Calculated properties

orthorhombic MoW (space group Cmmm), neutral Va_{Mo}, 32-site supercell, μ_Mo at the Mo-rich limit by SevenNet-0 (machine-learned potential) => formation energy 2.71 eV
3R-calcium disilicide (space group R3̄m), neutral Va_{Ca}, 48-site supercell, μ_Si at the Si-rich limit by SevenNet-0 (machine-learned potential) => formation energy 1.06 eV
trigonal GaInCu₂O₄ (space group P3̄m1), neutral Va_{Ga}, supercell size: 32 atoms, reference: pure elements by LDA (remark: doubtful: it includes the strain energy of another functional's geometry) => formation energy 6.65 eV
trigonal Ga₂NAs (space group P3m1), neutral Asᵢ, supercell size: 32 atoms, reference: pure elements by GGA-PBEsol (remark: doubtful: it includes the strain energy of another functional's geometry) => formation energy 2.17 eV
In3Al3As2Sb4 (space group P3m1), neutral Al-on-In antisite (site 1 of 3), 48-atom cell, from the pure elements by PET-OMat-S+D3(BJ) (machine-learned potential) => formation energy -0.14 eV
monoclinic La₃Cs₃Si₂I₄ (space group Cc), neutral Va_{Si} (site 1 of 2), supercell size: 24 atoms, reference: pure elements by PET-OMat-S (machine-learned potential) => formation energy 1.98 eV
trigonal indium arsenide (space group P3m1), neutral Va_{In}, in-plane strain: +2% biaxial, plane: (0001), cell size: 36 atoms, μ_In at the In-rich limit by MACE-MPA-0 (machine-learned potential) => formation energy 2.13 eV
monoclinic Zn₅MgS₆ (space group Cm), neutral Va_{S} (site 4 of 6), supercell size: 36 atoms, reference: pure elements by PET-OMat-S+D3(BJ) (machine-learned potential) => formation energy 3.91 eV
trigonal Ga₅InP₅Sb (space group P3m1), neutral Sbᵢ, supercell size: 36 atoms, reference: pure elements by PET-OMat-S (machine-learned potential) => formation energy 3.22 eV
tetragonal Al₄AsSb₃ (space group I4̄2m), neutral Va_{Sb} (site 2 of 2), supercell size: 32 atoms, reference: pure elements by r²SCAN => formation energy 4.01 eV
monoclinic Ba₃P₄ (space group Cc), neutral Hᵢ, 28-site supercell, μ_P at the P-rich limit by PBE+D3(BJ) (remark: doubtful: it includes the strain energy of another functional's geometry) => formation energy 0.51 eV
orthorhombic BAlPSb (space group Pmm2), neutral B_{P}, supercell size: 32 atoms, reference: pure elements by PET-OMAD-S (machine-learned potential) => formation energy 0.47 eV